Calculated properties

compound, space group, case, theory, remark, result
pyrite-type MgTe2, Pa-3, -, LDA, -, orientationally averaged effective hole mass (harmonic average) 0.450 m₀
MgGeIn2Sb2O8, Cm, -, GAM, -, orientationally averaged effective hole mass (harmonic average) 2.642 m₀
Ba2ZnO3, "Immm, orthorhombic", under uniaxial strain of -1% in the [100] direction, GLLB-SC, doubtful, orientationally averaged effective hole mass (harmonic average) 1.743 m₀
B5PAs4, R3m, -, r²SCAN, -, orientationally averaged effective hole mass (harmonic average) 0.231 m₀
ZrO2, "Pnma, orthorhombic", under an applied pressure of 1.5 GPa, GGA-PBEsol, doubtful, orientationally averaged effective hole mass (harmonic average) 1.215 m₀
AsH4Br, "P4/nmm, tetragonal", -, EV93, -, orientationally averaged effective hole mass (harmonic average) 1.597 m₀
Sr2UNiO6, "Fm-3m, cubic", -, HSE, doubtful, orientationally averaged effective hole mass (harmonic average) 1.179 m₀
Ca2HfS4, "Pbam, orthorhombic", -, LDA, -, orientationally averaged effective hole mass (harmonic average) 0.653 m₀
CdBe4S3Te2, Imm2, -, HLE17, -, orientationally averaged effective hole mass (harmonic average) 0.528 m₀
Li2MgZnN2, R3m, -, GGA-PBEsol, -, orientationally averaged effective hole mass (harmonic average) 0.463 m₀; polycrystalline shear modulus in the Voigt-Reuss-Hill approximation 86.71 GPa; Hill-averaged Young's modulus 206.6 GPa; elastic stiffness c11 223.6 GPa; elastic stiffness c12 49.42 GPa
C2H8CdI2N4Se2, "P21/c, monoclinic", -, rVV10, -, orientationally averaged effective hole mass (harmonic average) 2.389 m₀
Zn3Cd5S8, Pm, -, r²SCAN, -, orientationally averaged effective hole mass (harmonic average) 0.450 m₀
Cd3Be2STe4, "Cm, monoclinic", [010]–[100] shear strain: +4.5%, GGA-PBEsol, -, orientationally averaged effective hole mass (harmonic average) 0.268 m₀; strain energy E_s 2.741 meV per atom; tangential stress 0.729 GPa
C3H12AlN, R3m, on the lattice of C3H12GaN, r2SCAN+D3(BJ), doubtful, orientationally averaged effective hole mass (harmonic average) 3.310 m₀
Ba2TlNbO6, R-3, -, r²SCAN, doubtful, orientationally averaged effective hole mass (harmonic average) 0.738 m₀
Sn4H8N2S2, "C2/c, monoclinic", -, r2SCAN+rVV10, -, orientationally averaged effective hole mass (harmonic average) 2.451 m₀
TiSiC2, "P63mc, hexagonal", under uniaxial strain of -1.5% in the [11-20] direction, LDA, -, orientationally averaged effective hole mass (harmonic average) 1.448 m₀
S, "C2/c, monoclinic", -, r2SCAN+D3(BJ), -, orientationally averaged effective hole mass (harmonic average) 3.232 m₀
Cs3NbO4, "Imm2, orthorhombic", biaxially strained by +0.75% in the (001) plane, HSE, doubtful, orientationally averaged effective hole mass (harmonic average) 5.543 m₀
NbSeSH, "R3m, rhombohedral", -, LDA, -, orientationally averaged effective hole mass (harmonic average) 0.855 m₀
Kr, "P63/mmc, hexagonal", under an applied pressure of 8 GPa, LDA (VWN), -, orientationally averaged effective hole mass (harmonic average) 1.031 m₀
ZnLuAlS4, "I-4, tetragonal", -, GGA-PBEsol, doubtful, orientationally averaged effective hole mass (harmonic average) 1.160 m₀
NaMnAsO4, "I-4, tetragonal", -, MVS, doubtful, orientationally averaged effective hole mass (harmonic average) 5.189 m₀
Cu2MgSiSSe3, Cm, -, PBEsol+U, -, orientationally averaged effective hole mass (harmonic average) 0.398 m₀